According to HSE06 hybrid DFT, the (010) surface of La2NiSb (Pnma) (6.7 Å film) has a density of states within about 0.2 eV of the Fermi energy of 0.570 states/eV per atom. At the BLYP level, the (110) facet of Mg-La-Y compound Mg5La4Y (P4/mmm) (11.0 Å thick film) (remark: doubtful) shows a density of states within about 0.2 eV of the Fermi energy of 1.136 states/eV per atom. According to DFT (PBEsol), the (010) facet of CoRhAs2 (cobalt rhodium arsenide) (P21/m) (5.3 Å thick film) (remark: doubtful) has a density of states within about 0.2 eV of the Fermi energy of 0.755 states/eV per atom. According to r2SCAN meta-GGA, the Sc-Ta-Fe compound ScTa4Fe5 (P4/mmm) has a density of states within about 0.2 eV of the Fermi energy of 0.606 states/eV per atom, a DOS spin polarization near EF of 54.28 % and a maximum site-projected spin moment of 1.555 Bohr magnetons. At the DFT (PBEsol) level, the Ta-Au compound Ta5Au (Cmmm) shows a density of states within about 0.2 eV of the Fermi energy of 0.904 states/eV per atom, a GH of 65.72 GPa, an aggregate Young's modulus Y (VRH) of 178.9 GPa, a νH of 0.361, a longitudinal wave velocity of the polycrystalline aggregate of 4.156 km s⁻¹ and a vt (polycrystal) of 1.939 km s⁻¹. At the SOGGA level, the (110) facet of Y-Sc-Cu compound YScCu (I4mm) (9.4 Å thick film) shows a density of states within about 0.2 eV of the Fermi energy of 1.253 states/eV per atom. According to r2SCAN meta-GGA, the (10-10) facet of Ca-Y-Cu compound CaY2Cu6 (P6/mmm) (6.3 Å thick film) (remark: doubtful) has a density of states within about 0.2 eV of the Fermi energy of 0.735 states/eV per atom. According to DFT (PBEsol), the (110) facet of Ru-Pd-Ga compound RuPdGa2 (P4/mmm) (4.3 Å thick film) (remark: doubtful) has a density of states within about 0.2 eV of the Fermi energy of 0.924 states/eV per atom. According to DFT-LDA, the (110) facet of Rh-Co-Al compound Rh2CoAl (Fm-3m) (8.3 Å thick film) has a density of states within about 0.2 eV of the Fermi energy of 1.390 states/eV per atom and a maximum site-projected spin moment of 1.957 Bohr magnetons. According to DFT (PBEsol), the (010) facet of Y6GaTe5 (yttrium gallium telluride) (C2/m) (12.8 Å thick film) has a density of states within about 0.2 eV of the Fermi energy of 0.586 states/eV per atom. At the r2SCAN meta-GGA level, the (10-11) facet of La-In-Ga compound La4InGa2 (R-3m) (4.5 Å thick film) shows a density of states within about 0.2 eV of the Fermi energy of 1.147 states/eV per atom. According to HSE06 hybrid DFT, CuPSe (001) (Pnma) (10.7 Å thick film) has a density of states within about 0.2 eV of the Fermi energy of 0.359 states/eV per atom. According to HSE06 hybrid DFT, the (110) surface of La6CN2 (P-1) (6.2 Å film) has a density of states within about 0.2 eV of the Fermi energy of 0.733 states/eV per atom. At the HSE06 hybrid DFT level, the (010) facet of GdSi (gadolinium silicide) (Pnma) (5.8 Å thick film) shows a density of states within about 0.2 eV of the Fermi energy of 0.366 states/eV per atom, a DOS spin polarization near EF of 66.82 % and a maximum site-projected spin moment of 7.297 Bohr magnetons. At the optPBE-vdW level, the (10-11) facet of Pd-Au-Sn compound Pd2AuSn4 (R-3m) (3.7 Å thick film) shows a density of states within about 0.2 eV of the Fermi energy of 0.728 states/eV per atom. At the r2SCAN meta-GGA level, the (100) surface of Hf2Ni2Sn (P42/mnm) (14.0 Å film) shows a density of states within about 0.2 eV of the Fermi energy of 0.570 states/eV per atom.